When SrAgBi2 in I4/mmm is calculated with r2SCAN+rVV10, the bulk modulus B is 41 GPa.

We ran r2SCAN on monoclinic MgSn in C2/m and found that its first-neighbor distance r(Mg–Sn) is 3.01 angstrom.

We ran r2SCAN+U+rVV10 on tetragonal Tl2CrCl5 in P4/mmm and found that its distance to the convex hull is 53 meV/atom, its density is 4.77 g cm⁻³ and its DFT+SOC formation energy is -1.227 eV/atom.

When Ba2NiSbN in P4/mmm is calculated with r2SCAN+rVV10, the avg. Bader vol. (Ba) is 26.2 Å^3, the avg. Bader vol. (Ni) is 19.3 Å^3, the avg. Bader vol. (Sb) is 40.6 Å^3 and the avg. Bader vol. (N) is 15.6 Å^3.

We ran r2SCAN on monoclinic Sc2FeSnSi in C2/m and found that its DOS(E_F) (with SOC) is 0.48 per eV per atom.

We ran r2SCAN on tetragonal Mn2Sb in P4/nmm and found that its computed E_g is 0.00 eV.

We ran r2SCAN on hexagonal Ta2Co3P in P63/mmc and found that its unscreened plasma energy of the conduction electrons is 3.03 eV, its lowest bare plasma energy over all polarisations is 2.46 eV, its energy of the lowest plasmon mode is 22.93 eV, its Q_LSP (−ε′/ε″) at 633 nm is 0.15, its total solar absorptance of an opaque surface is 40 % and its T_lum (film thickness 10 nm) is 23 %.

We ran HSE06 on orthorhombic CeGdAl2O6 in Imm2 and found that its magnitude of the largest Gd magnetic moment within atomic spheres is 6.89 μB and its magnitude of the largest Ce magnetic moment within atomic spheres is 0.94 μB.

We ran r2SCAN+rVV10 on monoclinic SnGe2Te4 in C2/m and found that its DOS(E_F) (with SOC) is 0.38 per eV per atom.

We ran r2SCAN shifted to the HSE06 gap on tetragonal K2NaPdF6 in I4/mmm and found that its ordinary refractive index at 589 nm is 1.56 and its refractive index n_c at 589 nm is 1.54.

When orthorhombic BaLu2Se4 in Pnma is calculated with r2SCAN+rVV10, the ⟨q_Bader⟩(Ba) is 1.45 e, the ⟨q_Bader⟩(Lu) is 1.93 e and the ⟨q_Bader⟩(Se) is -1.33 e.

When monoclinic RbTlAs2O6 in C2/c is calculated with r2SCAN, the avg. Bader vol. (Rb) is 25.5 Å^3, the avg. Bader vol. (Tl) is 26.8 Å^3, the avg. Bader vol. (As) is 8.7 Å^3 and the avg. Bader vol. (O) is 17.7 Å^3.